Calculated properties

PBE run on Ag2PbO2 (C2/c, No. 15), uniaxial strain ∥ [100]: -3%, transverse dimensions constant finished: E(ε) − E(0) = 4.442 meV atom⁻¹, tension-positive uniaxial stress = -2.320 GPa
PBE run on Ti2TaNbRu4 (P4/mmm), +2% uniaxial strain along [110] (remark: doubtful) finished: density of states within about 0.2 eV of the Fermi energy = 0.868 states/eV per atom
PBEsol run on YMnGa (P4/nmm, No. 129) finished: c13 = 68.93 GPa, c33 = 114.2 GPa, c44 = 30.09 GPa, maximum spin magnetic moment on a single atom = 2.413 Bohr magnetons, Poisson's ratio (Hill) = 0.313, longitudinal wave speed c_L in a polycrystal = 4.638 km s⁻¹
LAK run on WVO4 (I-4m2, No. 119) finished: computed bandgap energy = 0.00 eV